Computed values

Formula & Symmetry & Case & Functional & Remark & Result \\
\hline
disilicon dinitride oxide & Cmc2$_1$, #36 & pair made of a missing Si atom and a missing N atom ($\mathrm{v_{Si}}$–$\mathrm{v_{N}}$), charge +1, spin 1, about C1 symmetry, nucleus: N with 2 Si at 1.72 Å, with the most spin & HSE06 & - & net p-electron spin within the atom's projector augmented-wave sphere 0.540 electrons \\
α-quartz silica & P3$_2$21, #154 & substitutional F impurity at the O site ($\mathrm{F_{O}}$), net spin 1 μB at charge 0 and 0 μB at charge -1, in a metastable form at charge 0 & r2SCAN & one charge is never the lowest (negative U); it has rearranged away from the named sites; this method missed its lab check & charge-state transition level (-/0) referenced to the VBM 3.84 eV; charge-state transition level (-/0) under the CBM 2.76 eV \\
reaction Mo((CH3)3CN)2(N(CH3)2)2(NH)* → Mo((CH3)3CN)2(N(CH3)2)2* + NH* on Mo/N-terminated β-Mo2N(001) & - & - & optB88-vdW//rev-vdW-DF2 & the same calculation in rev-vdW-DF2 missed its lab check & intrinsic activation energy of the surface step, from the adsorbed reactant 0.55 eV \\
IGZO & P2/m, #10 & pair made of a missing O atom and a substitutional Al impurity at the Ga site ($\mathrm{v_{O}}$–$\mathrm{Al_{Ga}}$), with its cations ordered, on the O site with 1 Ga + 3 In neighbours at a mean 2.15 Å, net spin 0 μB at charge +2 and 1 μB at charge +1 & r2SCAN & one charge is never the lowest (negative U); the pair isn't bound at some charges; one charge would lose its carrier to a band; such energies were too low in their lab check & vertical absorption energy for exciting an electron from the defect at charge +1 to the conduction band 0.78 eV; vertical emission energy for radiative hole capture at charge state +1 1.01 eV \\